Calculated properties

* tetragonal Si7C (I-42m, #121): PET-OMAD-S (machine-learned potential) shear modulus (Hill average) 66.67 GPa, Young's modulus (Hill average) 166.2 GPa, elastic constant C11 175.9 GPa, elastic constant C12 76.33 GPa, elastic constant C13 77.16 GPa, elastic constant C33 171.9 GPa
* triclinic Sn4S6TeSe (P1, #1): r²SCAN+D3(BJ) calculated band gap 0.71 eV
* monoclinic SnW2S3Se3 (Cm, #8), -0.8% biaxial strain in the (001) plane: r²SCAN50 calculated smallest direct gap 2.794 eV
* LaPd2Sn2 (C2/m): HSE06 hybrid DFT formation energy -0.96 eV/atom
* MgLu2O4 (Imma): r2SCAN meta-GGA (remark: doubtful) hole mass (harmonic mean over directions) 1.716 m_e
* tetragonal PdSi2 (I4/mcm, #140), on the lattice of CoSi2: HSEsol lowest optical phonon at the zone centre (negative if imaginary) -69.37 cm⁻¹
* cubic AlRh2Nb (Fm-3m, #225): DFT-LDA volume 14.4 Å³/atom
* trigonal AlGa2As3 (P3m1, #156): HSE06 hybrid DFT calculated smallest direct gap 1.475 eV